1. ScNbRu2 in P4/mmm: r²SCAN Nb quadrupolar coupling magnitude 13.9 MHz, Nb NQR frequency ν_NQR (highest line) 2.31 MHz, V_zz at the Ru nucleus 0.94 ×10²¹ V/m², asymmetry parameter of the electric field gradient at Ru 0.16, Ru quadrupolar coupling magnitude 10.4 MHz, Ru NQR frequency ν_NQR (highest line) 3.11 MHz
2. CdAlNpO6 in P-31c: r²SCAN mean Cd Bader volume 14.4 Å^3, mean Al Bader volume 3.2 Å^3, mean Np Bader volume 13.3 Å^3, mean O Bader volume 13.5 Å^3
3. MgRh2Zn2 in P4/mbm: r²SCAN optical reflectivity R at 450 nm 52 %, optical reflectivity R at 550 nm 56 %, optical reflectivity R at 633 nm 57 %, optical reflectivity R at 650 nm 57 %
4. V3Pd6Pt2 in P-1: r²SCAN number of electrons in occupied 3d states per V atom 3.7, E_F-referenced center of mass of the occupied V 3d partial DOS -1.87 eV, number of electrons in occupied 4d states per Pd atom 9.3, E_F-referenced center of mass of the occupied Pd 4d partial DOS -3.18 eV, number of electrons in occupied 5d states per Pt atom 9.0, E_F-referenced center of mass of the occupied Pt 5d partial DOS -3.61 eV
5. Au2CuGe in P4/mmm: r²SCAN average QTAIM charge of Au -0.41 e, average QTAIM charge of Cu 0.38 e, average QTAIM charge of Ge 0.43 e
6. CsKVBr6 in Cm: r2SCAN+U+rVV10 cell volume per atom 31.3 Å^3/atom
7. Ba3FeRhO6 in R-3c: r2SCAN+U single-crystal elastic constant C11 196 GPa, single-crystal elastic constant C12 89.5 GPa, single-crystal elastic constant C13 61.1 GPa, single-crystal elastic constant C33 237 GPa, single-crystal elastic constant C44 41.1 GPa, single-crystal elastic constant C14 6.2 GPa
8. Na2CoTeO6 in Cc: r2SCAN+U electron m* (∥ b) 7.2 m₀, m_e*[100] 17 m₀